DFT results

crystal; space group; theory; result
MoI2Cl; Cmcm; r2SCAN+U; density 4.28 g/cm³
CuNb(BO3)2; R-3; DFT-r2SCAN; "density 4.64 g/cm³; energy above competing phases 133 meV/atom; cohesive energy 6.25 eV/atom"
Y3Ni2Al2Si2; Amm2; DFT-r2SCAN; "density 5.02 g/cm³; cohesive energy 4.98 eV/atom; states at Fermi level 0.32 per eV per atom"
Ag3BO3-II; R-3c; DFT-r2SCAN; "density 6.23 g/cm³; cohesive energy 4.30 eV/atom"